DFT results

Randomly distributed substitutional In on Si sites in CoSi₂ (space group Fm3̄m) (Si-site fraction 18%, overall site fraction 12.1/100) was studied in r2SCAN on PBEsol geometries, where its density of states at the Fermi level equals 0.38 states/(eV atom).
Within PBE0-D3(BJ)//ωB97X-D3(BJ), the gas-phase dissociative electron attachment e⁻ + ScEt2(OH) → ScEt(OH) + C2H5⁻ (remark: not checked against measurements) is found to have an E_th (thermochemical, 0 K) of 3.08 eV.
Within r2SCAN+rVV10, a shorted capacitor of wurtzite Al0.67Sc0.33N (0001) between Ti-ended TiN(111) electrodes (8 cation planes thick, ordered alloy with zigzag chains of the rarer cation, rock-salt TiN strained to fit the film, abrupt single-domain model, with Ru in place of the metal of the electrode's first plane at its top interface, at the top electrode) (remark: this method missed its lab check; the electrode is strained by up to 5.6%; an electrode reconstructed; includes any change in the interface's bonding) is found to have a switching-induced shift of the electron injection barrier (P away from minus toward the electrode) of -0.07 eV and a λ_eff of the electrode/film interface of -0.003 Å.
substitutional Al at the Ni site of the Si-terminated NiSi₂(111)/Ti-terminated TiN(111) coincident-site heterointerface (1 solute per 0.88 nm², 7:12 surface unit cell match, twist angle 10.9°, TiN strain -2.8% and -2.8%) was studied in RPBE (remark: not checked against measurements; an idealized interface, with no sites tried inside the TiN), where its min E_seg vs. substitutional solute in bulk NiSi₂ (E_seg < 0: segregation favored) equals -0.95 eV.
the gas-phase abstraction Al(CH3CH(CH3)O)(CH3)2 + H → Al(CH3CH(CH3)O)(CH2)(CH3) + H2 was studied in PBE0-D3(BJ)//ωB97X-D3(BJ), where its H(products) − H(reactants) at 298 K equals -12.5 kJ mol⁻¹.
Within PBE0-D3(BJ)/SMD//B3LYP-D4, F⁻-induced Si–Ge bond scission in the SiGe model cluster Si(GeH₃)(OH)₂-GeH₃ in water (associative pathway, 4 additional explicit waters, etchant concentration 1 mol/L) (remark: this method missed its lab check; ωB97M-V's barriers for Ge and SiGe are far above those from measured etch rates) is found to have a Gibbs free energy barrier at 25 °C (largest rise from the reactants or any preceding minimum) of 35.9 kJ mol⁻¹ and a log10 of the Eyring rate constant per bond (s⁻¹) at 25 °C and 1 M etchant of 6.5.
Within PBEsol ΔSCF on r2SCAN+rVV10 geometries, a C atom (in C12H9Co2O6; bonded to O and Co; C-O 1.23 Å, C-Co 1.66 Å) of reacted dicobalt hexacarbonyl tert-butylacetylene (split into C12H9Co2O6 (on N and Si) and H (on N)) on bare β-Si3N4(0001) (coverage 0.67 per nm²) (remark: its lab check passed, but had no case like this; the surface is metastable, as it has a lower form; other products may be lower; less sure, as electrons probably drifted into a level that the hole pulls down) is found to have a binding energy E_b of the carbon 1s level with respect to the vacuum level of the surface without adsorbates (calibrated to one measured line) of 291.98 eV.
Within r2SCAN-D4//ωB97X-D3(BJ), the gas-phase dissociative ionization e⁻ + Fe(dmbd)(CO)3 → Fe(CO)3 + dmbd⁺ + 2 e⁻ (dmbd: 2,3-dimethylbutadiene) (remark: not checked against measurements; the double hybrid and the other functionals disagree) is found to have an E_th (thermochemical, 0 K) of 10.93 eV.